DFT results

We ran r2SCAN meta-GGA on Al at the Σ19 (331)[1-10] symmetric tilt grain boundary in fcc Cu (substituting on the most compressed Cu site, one solute atom per 1.11 nm²) (remark: this method missed its lab check) and found that its energy change on moving the solute from a substitutional site in bulk Cu to the segregation site is 0.12 eV. We ran r2SCAN meta-GGA on In at the Cu(111)/Ta-terminated rock-salt TaN(111) coincidence interface (one solute atom per 0.72 nm², matched at 13:9 surface cells, rotated by 13.9°, TaN strained by -2.3% and -2.3%) (remark: not checked against measurements; an idealized interface, with no sites tried inside the TaN; the partner has distorted) and found that its min E_seg vs. substitutional solute in bulk Cu (E_seg < 0: segregation favored) is -0.28 eV. We ran DFT (PBEsol) on Pd at the coincidence interface of Cu(111) with Si-terminated 3C-SiC(111) (one solute atom per 0.72 nm², matched at 13:9 surface cells, rotated by 13.9°, SiC strained by -1.4% and -1.4%) (remark: not checked against measurements; an idealized interface, with no sites tried inside the SiC) and found that its min E_seg vs. substitutional solute in bulk Cu (E_seg < 0: segregation favored) is -0.23 eV. When Cl at the coincidence interface of Cu(111) with Ta-terminated trigonal Ta2N(0001) (substituting on the most compressed Cu site, one solute atom per 0.72 nm², matched at 13:9 surface cells, rotated by 13.9°, Ta2N strained by -1.2% and -1.2%) is calculated with r2SCAN meta-GGA (remark: not checked against measurements; an idealized interface, with no sites tried inside the Ta2N), the energy change on moving the solute from a substitutional site in bulk Cu to the segregation site is -0.29 eV. We ran r2SCAN meta-GGA on Ag at the coincidence boundary between Cu (001) and TiN (001) (substituting for Cu 0.9 Å from the interface plane, one solute atom per 0.83 nm², matched at 13:9 surface cells, rotated by 33.7°, TiN strained by 1.5% and 1.5%) (remark: not checked against measurements; an idealized interface, with no sites tried inside the TiN) and found that its energy change on moving the solute from a substitutional site in bulk Cu to the segregation site is -0.20 eV. When interfacial Bi in the Cu(111)/two-layer graphene coincidence supercell (one solute atom per 0.66 nm², matched at 12:13 surface cells, rotated by 16.1°, graphene strained by -1.5% and -1.5%) is calculated with rev-vdW-DF2 (remark: not checked against measurements; an idealized interface, with no sites tried inside the graphene), the min E_seg vs. substitutional solute in bulk Cu (E_seg < 0: segregation favored) is -1.93 eV.